Simulation summary

A nearest-neighbor Al_Hf–La_Hf pair in ordered Hf0.5Zr0.5O2 [Pc, #7] (polar orthorhombic phase, Hf and Zr in alternate (001) planes, charge -1, spin 1/2, about C1 symmetry, nucleus: Zr with 7 O at 2.06 to 2.29 Å, 3.55 Å from the atom with the most spin) was studied in r2SCAN on HSE06 geometries (remark: this charge is never the stable one), where its quadrupolar coupling constant of ⁹¹Zr equals -26.9 MHz and its atomic spin population (Voronoi partitioning) equals -0.002 electrons.
A Cl atom (bonded to Si; accepting an H bond from O) of intact adsorbed Si(nPr)Cl3 on hydroxylated monoclinic ZrO2(-111) surface (4.5 bridging OH/nm²) (surface concentration Γ = 0.75 nm⁻²) was studied in HSE06 ΔSCF on r2SCAN+rVV10 geometries (remark: not checked against measurements; partly dissociated, with a bond stretched by over 18%; at best metastable, as a reacted form is lower; a bond of the surface opens), where its Cl 2p3/2 BE shift relative to Cl bonded to Si in gaseous Si(n-Pr)Cl3 equals -3.12 eV.